| Crystal | System | Functional | Remark | hop length d over the migration barrier [angstrom] | Maximum net displacement of a glass atom in the jump over the barrier [angstrom] | Single-jump E_a from the less stable side (coarser settings) [eV] | Energy barrier for that single jump from its lower-energy side at coarser settings [eV] |
|---|---|---|---|---|---|---|---|
| a-SiO2 after densification | one CO molecule, single-cell bottleneck in a ring containing 9 silicon and 9 oxygen atoms, center-to-nearest-atom distance 2.03 Å in the pristine glass, closest approach 2.32 Å between C and O | r2SCAN+rVV10 | the glass is a bond-switching model | 4.1 | 0.5 | 0.11 | 1.47 |
| a-Si3N4 | one Ne atom, single-cell bottleneck in a ring containing 6 silicon and 6 nitrogen atoms, center-to-nearest-atom distance 1.69 Å in the pristine glass, closest approach 2.15 Å between Ne and N | r2SCAN+rVV10 | a learned potential made the glass; bonds of the glass change; the top is approximate, as no saddle converged | 4.3 | 1.4 | 0.24 | 4.34 |
| a-SiCN:H with 21 at.% H (modeled as Si46N32C26H28) | one Xe atom, at one supercell's bottleneck, with a closest Xe–H contact of 2.54 Å and its centre 2.21 Å from the nearest atom of the empty host | r2SCAN+rVV10 | the glass is a bond-switching model; bonds of the glass change; the gas only turns or shifts at the saddle | 0.2 | 2.0 | 1.72 | 2.81 |
| a-SiCN:H with 39 at.% H (modeled as Si36N22C28H54) | one CH4 molecule, passing through a ring of 12 Si, 5 C and 7 N at one cell's bottleneck, centered 1.4 Å from the nearest atom of the glass before gas insertion, closest approach H to H 1.85 Å | r2SCAN+rVV10 | the glass is a bond-switching model | 7.5 | 0.4 | 1.95 | 2.18 |
| a-Si2N2O | one Ar atom, at the migration bottleneck of one glass model, inside a ring with 6 Si, 5 N and 1 O members, centred 1.56 Å from the nearest atom before gas insertion, tightest contact 2.23 Å from guest Ar to host O | r2SCAN+rVV10 | a learned potential made the glass | 5.8 | 0.5 | 1.97 | 5.87 |
| SiOₓ (amorphous, x = 1.5, cell formula Si44O66) | one H2O molecule, single-cell bottleneck in a ring containing 8 silicon and 6 oxygen atoms, center-to-nearest-atom distance 2.11 Å in the pristine glass, closest approach 1.64 Å between H and O | r2SCAN+rVV10 | the glass is a bond-switching model | 3.0 | 0.6 | 0.48 | 0.94 |
| organosilicate glass (SiCOH) with CH2 as a quarter of its bridges (modelled as Si32C16O48H32) | one N2 molecule, at one cell's bottleneck, in a ring of 8 Si, 2 C and 6 O atoms, centred 1.65 Å from the nearest atom of the undisturbed glass, closest contact N to H 2.45 Å | r2SCAN+rVV10 | the glass is a bond-switching model | 10 | 0.2 | 0.77 | 0.81 |
| a-Nb2O5 | one Ar atom, single-cell bottleneck in a ring containing 5 niobium and 5 oxygen atoms, center-to-nearest-atom distance 1.91 Å in the pristine glass, closest approach 2.48 Å between Ar and O | r2SCAN+rVV10 | a learned potential made the glass; bonds of the glass change | 4.1 | 1.3 | 1.03 | 1.74 |
| low-k organosilicate glass (SiCOH) with a 2:3 CH3:Si ratio (Si27C18O45H54 supercell) | one Xe atom, at one supercell's bottleneck, with a closest Xe–H contact of 2.90 Å and its centre 1.54 Å from the nearest atom of the empty host | r2SCAN+rVV10 | the glass is a bond-switching model | 5.0 | 1.5 | 0.24 | 0.99 |
| amorphous SiO2 (OH/Si = 1/6, modeled as Si36O75H6) | one Ne atom, bottleneck of one cell, ring atoms: 13 Si and 13 O, center to nearest atom of unperturbed glass: 1.86 Å, shortest contact: 2.26 Å for Ne–H | r2SCAN+rVV10 | the glass is a bond-switching model; the top is approximate, as no saddle converged | 3.4 | 0.6 | 0.02 | 0.25 |
| hydrogenated amorphous silicon carbide (SiC:H) with 42% H (modelled as Si40C44H60) | one HCl molecule, at one cell's bottleneck, in a ring of 9 Si and 9 C atoms, centred 1.59 Å from the nearest atom of the undisturbed glass, closest contact H to H 1.17 Å | r2SCAN+rVV10 | the glass is a bond-switching model; for the intact gas, which may also react with the glass; a lower path may be missing | 6.0 | 0.5 | 2.24 | 2.87 |
| amorphous SiOC (9 at.% C, no H, modeled as Si42C10O64) | one HF molecule, at the migration bottleneck of one glass model, inside a ring with 13 Si, 1 C and 12 O members, centred 2.87 Å from the nearest atom before gas insertion, tightest contact 2.29 Å from guest H to host O | r2SCAN+rVV10 | the glass is a bond-switching model; for the intact gas, which may also react with the glass; a lower path may be missing | 2.0 | 0.1 | 0.08 | 0.28 |
| fluorosilicate glass (SiOF) with 7% F (modelled as Si36F8O68) | one N2 molecule, at one cell's bottleneck, in a ring of 7 Si and 7 O atoms, centred 2.2 Å from the nearest atom of the undisturbed glass, closest contact N to O 2.55 Å | r2SCAN+rVV10 | the glass is a bond-switching model | 8.7 | 0.3 | 0.81 | 0.96 |
| organosilica glass (SiCOH) with Si:CH3 = 3:1 (model composition Si30C10O55H30) | one N2 molecule, at one supercell's bottleneck, with a closest N–H contact of 2.46 Å and its centre 0.53 Å from the nearest atom of the empty host | r2SCAN+rVV10 | the glass is a bond-switching model | 9.7 | 1.8 | 0.79 | 0.80 |
| a-Ga2O3 | one He atom, single-cell bottleneck in a ring containing 4 gallium and 4 oxygen atoms, center-to-nearest-atom distance 1.83 Å in the pristine glass, closest approach 2.00 Å between He and O | r2SCAN+rVV10 | a learned potential made the glass | 4.1 | 0.2 | 0.92 | 0.97 |
| hydrogenated amorphous carbon (a-C:H) with 36% H (modelled as C96H54) | one CO2 molecule, at one cell's bottleneck, in a ring of 21 C atoms, centred 1.52 Å from the nearest atom of the undisturbed glass, closest contact O to H 1.83 Å | r2SCAN+rVV10 | the glass is a bond-switching model; for the intact gas, which may also react with the glass | 5.6 | 0.6 | 0.27 | 1.93 |
| amorphous sp²-bonded BN | one N2 molecule, at one cell's bottleneck, in a ring of 8 B and 8 N atoms, centred 2.1 Å from the nearest atom of the undisturbed glass, closest contact N to B 1.97 Å | r2SCAN+rVV10 | the glass is a bond-switching model; for the intact gas, which may also react with the glass | 3.1 | 0.3 | 0.01 | 1.57 |
| amorphous ZrO2 | one N2 molecule, at one cell's bottleneck, in a ring of 5 Zr and 5 O atoms, centred 1.2 Å from the nearest atom of the undisturbed glass, closest contact N to O 2.25 Å | r2SCAN+rVV10 | a learned potential made the glass; bonds of the glass change; for the intact gas, which may also react with the glass; a lower path may be missing | 3.4 | 1.5 | 1.05 | 2.33 |
| a-HfO2 | one Ar atom, single-cell bottleneck in a ring containing 5 hafnium and 5 oxygen atoms, center-to-nearest-atom distance 1.35 Å in the pristine glass, closest approach 2.39 Å between Ar and O | r2SCAN+rVV10 | a learned potential made the glass; bonds of the glass change; a lower path may be missing | 1.9 | 2.3 | 1.21 | 1.27 |
| Si40O40N18C10H14 model of amorphous SiOCN with 11 at.% hydrogen | one HCl molecule, bottleneck in one cell, ring of 10 Si + 3 C + 2 N + 5 O, center 2.26 Å from the closest atom of the pristine glass, closest contact d(H–O) = 1.34 Å | r2SCAN+rVV10 | the glass is a bond-switching model; for the intact gas, which may also react with the glass | 6.5 | 0.6 | 1.24 | 1.56 |
| a-HfSiO4 | one H2 molecule, at the migration bottleneck of one glass model, inside a ring with 2 Hf, 4 Si and 6 O members, centred 2.23 Å from the nearest atom before gas insertion, tightest contact 2.12 Å from guest H to host O | r2SCAN+rVV10 | a learned potential made the glass | 5.4 | 0.1 | 0.25 | 0.47 |
| phosphosilicate glass (PSG) with P:Si = 1:8 (Si32P4O74 model) | one triplet O2 molecule, site: one cell's bottleneck, ring: 9 Si, 1 P, 10 O, center to nearest atom of undisturbed glass: 1.44 Å, shortest contact: O–O 2.55 Å | r2SCAN+rVV10 | the glass is a bond-switching model; the search can miss sites where the gas takes an electron or reacts | 3.5 | 0.7 | 0.19 | 0.23 |
| a-Ta2O5 | one N2 molecule, single-cell bottleneck in a ring containing 6 tantalum and 6 oxygen atoms, center-to-nearest-atom distance 1.48 Å in the pristine glass, closest approach 2.38 Å between N and O | r2SCAN+rVV10 | a learned potential made the glass; bonds of the glass change; a lower path may be missing | 6.4 | 1.1 | 0.58 | 2.50 |
| hydrogenated amorphous silicon, with 10% H (modelled as H12Si108) | one HCl molecule, at one cell's bottleneck, in a ring of 16 Si atoms, centred 1.29 Å from the nearest atom of the undisturbed glass, closest contact H to H 1.34 Å | r2SCAN+rVV10 | a learned potential made the glass; for the intact gas, which may also react with the glass | 5.7 | 0.4 | 1.59 | 1.84 |